According to DFT-HSE06, Mg₃TiCO₃ (P4/mmm) has a crystal density of 3.92 g/cm3.

According to DFT-r2SCAN, Cs₂NaTlF₆ (R3̄m) has a crystal density of 5.30 g/cm3 and a cohesion energy of 3.65 eV atom⁻¹.

At the DFT-r2SCAN level, NaHTe (R3m) shows a crystal density of 3.45 g/cm3, a formation energy ΔEcp relative to the most competing phases of 94 meV/atom and a cohesion energy of 2.38 eV atom⁻¹.

At the r2SCAN+rVV10 level, Ba₂SiP₄ (I4̄2d) shows a crystal density of 3.93 g/cm3, a formation energy ΔEcp relative to the most competing phases of -24 meV/atom and a cohesion energy of 4.32 eV atom⁻¹.

According to DFT-PBE, LaN₃ (C2/m) has a crystal density of 5.17 g/cm3, a formation energy ΔEcp relative to the most competing phases of 122 meV/atom, a cohesion energy of 5.54 eV atom⁻¹ and a total density of states (TDOS) at EF of 0.45 per eV per atom.

At the DFT-r2SCAN level, MoP₂ (Cmc2₁) shows a crystal density of 5.92 g/cm3, a cohesion energy of 4.69 eV atom⁻¹ and a total density of states (TDOS) at EF of 0.17 per eV per atom.

At the DFT-PBEsol level, TaO2(ClO2) (P21) shows a crystal density of 5.31 g/cm3.

According to DFT-PBE, CsI₃ (R3̄m) has a crystal density of 4.10 g/cm3, a formation energy ΔEcp relative to the most competing phases of 34 meV/atom and a cohesion energy of 1.97 eV atom⁻¹. When CsI3 (Pnma) is measured, the density is 4.47 g/cm³.

According to DFT-r2SCAN, BaSr₃Sb₂O (I4mm) has a crystal density of 4.87 g/cm3 and a cohesion energy of 4.04 eV atom⁻¹.

At the DFT-r2SCAN level, Ba₂PdSn (Amm2) shows a crystal density of 5.73 g/cm3, a formation energy ΔEcp relative to the most competing phases of 90 meV/atom, a cohesion energy of 3.53 eV atom⁻¹ and a total density of states (TDOS) at EF of 0.43 per eV per atom.

At the DFT-r2SCAN level, Cs₂SnAs₂ (Ibam) shows a crystal density of 4.38 g/cm3, a formation energy ΔEcp relative to the most competing phases of -52 meV/atom and a cohesion energy of 2.66 eV atom⁻¹.

According to DFT-r2SCAN, Pa₂Ni (I4/mcm) has a crystal density of 14.21 g/cm3, a formation energy ΔEcp relative to the most competing phases of 8 meV/atom, a cohesion energy of 6.01 eV atom⁻¹ and a total density of states (TDOS) at EF of 1.42 per eV per atom.

At the r2SCAN+rVV10 level, Mg2PbBi2 (P-3m1) shows a crystal density of 7.28 g/cm3, a formation energy ΔEcp relative to the most competing phases of -9 meV/atom and a cohesion energy of 2.58 eV atom⁻¹.

According to DFT-r2SCAN, LiSi₆As₃ (Cc) has a crystal density of 3.19 g/cm3, a formation energy ΔEcp relative to the most competing phases of 38 meV/atom and a cohesion energy of 3.97 eV atom⁻¹.

According to r2SCAN+D4, ZrCl2F (Cmcm) has a crystal density of 3.13 g/cm3, a formation energy ΔEcp relative to the most competing phases of 150 meV/atom and a total density of states (TDOS) at EF of 0.09 per eV per atom.

At the r2SCAN+U level, CoMnO₂ (P3m1) shows a crystal density of 4.81 g/cm3 and a formation energy ΔEcp relative to the most competing phases of 18 meV/atom.